Computed values

GaAuNi2 (No. 123) | DFT-HSE06 (remark: without LO-TO splitting) | highest Γ-point phonon frequency 238 cm^-1
K3TeO4Cl (P-43m) | DFT-r2SCAN | formation energy per atom -1.68 eV per atom
LaCu2P2 (I4/mmm) | SCAN | V/N 17.0 Å³ per atom
CuNiTi (No. 107) | MACE-MPA-0 (machine-learned potential) | lowest ω_opt(Γ) (< 0 if imaginary) 167.2 cm^-1
RuZnGa2 (P4/mmm) | DFT-r2SCAN (remark: doubtful: it relaxed to a cell whose proportions differ from the given one's by over 8%) | θD from elastic constants 331.5 K
TaKO3 (No. 65) | HSE06+BSE | real part of the complex refractive index at 589 nm with excitonic effects 2.242; vs expt.: TaKO3 (cubic, Pm-3m): refractive index 2.24 (single crystal, at 623 nm)
AlScSi (No. 63) | PET-OMat-S (machine-learned potential) | lowest ω_opt(Γ) (< 0 if imaginary) 157.5 cm^-1
MoPt4 (I4/m) | DFT-PBEsol | mean density of states in a window of roughly ±0.4 eV centred on EF 0.885 states/eV per atom | highest zone-center phonon frequency of the computed cell 209.5 cm^-1
Sc4PSe3 (No. 221), (111) in-plane biaxial strain of +2% | DFT-HSE06 | theoretical band gap 0.00 eV
ordered Zr0.5Ti0.5N (No. 59) | DFT-PBEsol | mean density of states in a window of roughly ±0.2 eV centred on EF 0.374 states/eV per atom
Mg2TiO4 (C2/m) | DFT (LDA) | theoretical minimum vertical band gap 2.706 eV
W2VTi (No. 123) | DFT-r2SCAN | density 12.78 g cm⁻³ | nearest-neighbor distance averaged over all atoms 2.677 Å | unit cell dimension a 3.093 Å | unit-cell edge length c 6.336 Å | average nearest-neighbor distance at the 8-coordinate Ti site 2.751 Å
Nb3W2TiC3 (No. 146) | MACE-MPA-0 (machine-learned potential) | Hill-averaged shear modulus GH 81.45 GPa | polycrystalline Young's modulus (Hill) 219.1 GPa | c11 389.6 GPa | c12 157.5 GPa | c13 155.7 GPa | c33 403.6 GPa
HfMoC (P31m) | PET-OMat-S (machine-learned potential) | bulk modulus B 224 GPa
AlGa2N3 (No. 156), +3% strain along the [0001] axis, no transverse cell relaxation | DFT-PBEsol | E_strain 12.00 meV atom⁻¹ | stress along the uniaxial loading direction (positive for tension) 11.54 GPa
ordered In0.5Al0.5P0.5As0.5 (No. 25), uniaxial [001] strain of +0.75% | rMS-RPBEl | E_strain 0.294 meV atom⁻¹ | stress along the uniaxial loading direction (positive for tension) 0.490 GPa